Computed values

| Crystal | Symmetry | Method | ρ [g/cm^3] | E_hull (compound itself excluded from the hull) [meV/atom] | Cohesive energy (E_coh) [eV/atom] |
|---|---|---|---|---|---|
| CsAg3Se2 | #12 | r2SCAN+rVV10 | 6.65 | -20 | 3.15 |